Calculated properties

r²SCAN+rVV10 predicts that the reaction P=O + HCl → P(Cl)-OH of one molecule with one P=O bond in P2O5-SiO2 glass with an atomic ratio Si:P of 8:1 (model composition Si₃₂P₄O₇₄) (at one 1.45 Å bond picked as typical, with the attacked P bonded to O at 1.45, O at 1.55, O at 1.55 and O at 1.59 Å, and the double bond's O to 1 P, before the molecule comes) (remark: the glass is a bond-switching model) has a net Bader charge of the phosphorus atom under attack of 3.78 e and a partial charge on the double bond's oxygen from Bader analysis of -1.48 e.

r²SCAN+rVV10 predicts that the reaction P-O + HCl → P-Cl + H-O of one molecule with one P-O bond in Si₂₈B₆P₄O₇₅ glass (a borophosphosilicate with Si, B and P in the atomic proportions 14:3:2) (at one 1.56 Å bond picked for a low transition state, with the attacked P bonded to 4 O, and the leaving O to 1 P and 1 Si at an angle of 134° to the bond, before the molecule comes) (remark: the glass is a bond-switching model) has a net Bader charge of the phosphorus atom under attack of 3.76 e and a Bader charge q(O) of the leaving atom of -1.60 e.